{"formula": "Hg₂WO₄", "sg": "Pc, No. 7", "xc": "hybrid DFT (HSE06)", "theoretical electronic band gap [eV]": 2.92}
{"formula": "La₂BiV₃O₁₂", "sg": "C2/c, No. 15", "xc": "hybrid DFT (HSE06)", "theoretical electronic band gap [eV]": 3.98}
{"formula": "LaAuO2", "sg": "R-3m", "xc": "r2SCANh", "theoretical electronic band gap [eV]": 3.57}
{"formula": "ordered Ge₀.₇₅Si₀.₂₅", "sg": "Pmc2₁, No. 26", "xc": "hybrid DFT (HSE06)", "theoretical electronic band gap [eV]": 0.63}
{"formula": "Sn₂Ta₂O₇", "sg": "P1, No. 1", "case": "non-spin-polarized", "xc": "DFT (r2SCAN)", "theoretical electronic band gap [eV]": 1.81}
{"formula": "LaSbSiO6", "sg": "P312", "xc": "DD-r2SCANH with spin-orbit coupling", "theoretical electronic band gap [eV]": 7.22}
{"formula": "Sc₄Rh₃Ir", "sg": "I4/mmm, No. 139", "xc": "DFT (r2SCAN)", "theoretical electronic band gap [eV]": 0.00}
{"formula": "PtAu₃H", "sg": "R3m, No. 160", "xc": "DFT (r2SCAN)", "theoretical electronic band gap [eV]": 0.00}
{"formula": "Mn2GeO6", "sg": "P42/mnm", "xc": "hybrid DFT (HSE06)", "theoretical electronic band gap [eV]": 2.27}
{"formula": "ZrTi3O8", "sg": "C222", "xc": "hybrid DFT (HSE06)", "theoretical electronic band gap [eV]": 3.85}
{"formula": "Sc₂IrPt", "sg": "P4/mmm, No. 123", "xc": "DFT (r2SCAN)", "theoretical electronic band gap [eV]": 0.00}
{"formula": "Sr₄SnBi₄", "sg": "P4̄3n, No. 218", "xc": "hybrid DFT (HSE06)", "remark": "without spin-orbit coupling", "theoretical electronic band gap [eV]": 0.52}
{"formula": "Na₅(IO₃)₄F·2H₂O", "sg": "I4, No. 79", "xc": "r2SCAN+rVV10", "theoretical electronic band gap [eV]": 3.94}
{"formula": "ZnHf₄Se₈", "sg": "P3m1, No. 156", "xc": "r2SCAN+rVV10", "theoretical electronic band gap [eV]": 0.00}
{"formula": "Cs₁₂Cu₅V₆O₂₄", "sg": "P1̄, No. 2", "xc": "r2SCAN+U", "theoretical electronic band gap [eV]": 1.57}
{"formula": "Pd₅GaI₂", "sg": "I4/mmm, No. 139", "xc": "DFT (r2SCAN)", "theoretical electronic band gap [eV]": 0.00}
{"formula": "CaBeF₄", "sg": "I4₁/a, No. 88", "xc": "DFT (r2SCAN)", "theoretical electronic band gap [eV]": 9.06}
{"formula": "MoB₃As₅", "sg": "P3m1, No. 156", "xc": "hybrid DFT (HSE06)", "theoretical electronic band gap [eV]": 0.82}
{"formula": "GaSi4C4N", "sg": "R3m", "xc": "DD-r2SCANH with spin-orbit coupling", "theoretical electronic band gap [eV]": 3.26}
{"formula": "TaNb3N4", "sg": "P-6m2", "xc": "DFT (r2SCAN)", "theoretical electronic band gap [eV]": 0.00}
{"formula": "SnO₂", "sg": "Pnma, No. 62", "xc": "TASK", "theoretical electronic band gap [eV]": 3.16, "observed": "SnO2 (phase not stated): band gap 3.6 eV (macroscopic bulk)"}
{"formula": "Al₂GeO₅", "sg": "Imm2, No. 44", "xc": "DD-r2SCANH with spin-orbit coupling", "theoretical electronic band gap [eV]": 7.06}
{"formula": "La4Ge3", "sg": "I-43d", "xc": "hybrid DFT (HSE06)", "theoretical electronic band gap [eV]": 0.00}
{"formula": "Cs₂SnI₆ double perovskite", "xc": "hybrid DFT (HSE06)", "theoretical electronic band gap [eV]": 0.77}